Calculated properties

| Compound | System | Theory | Remark | Result |
|---|---|---|---|---|
| amorphous GaZnO_x (Ga/Zn = 1/2) | O atom (bonded to 3 Zn; 3.10 Å from the defect) at an O vacancy (charge 0; the missing O was bonded to 1 Ga and 3 Zn; nearest metals Zn at 1.4 Å, Zn at 1.8 Å, Zn at 1.8 Å, Ga at 3.2 Å and Zn at 3.2 Å) | r2SCAN | not checked against measurements; a learned potential made the glass; includes a lasting rearrangement of the glass; with the core hole its sign may differ | ΔE$_{B}$(O 1s, initial state) with respect to the pristine-film O average -0.42 eV; initial-state O 1s core-level binding energy shift relative to the same atom in the defect-free structure 0.07 eV |
| polar orthorhombic (Pca21) ZrO2 with Pr on 6.25% of the cation sites and compensating vacancies on 1.56% of the O sites | stress-free, one quasi-random Zr30Pr2O63 cell, uniform polarization reversal with the polar and spacer layers swapping roles | LDA | the same calculation in r2SCAN+rVV10 missed its lab check; real films switch at far lower fields | intrinsic coercive field from max. dE/dP along the path, forward switching 7.3 MV/cm; intrinsic E$_{c}$ from the steepest slope of the path (backward) 5.2 MV/cm |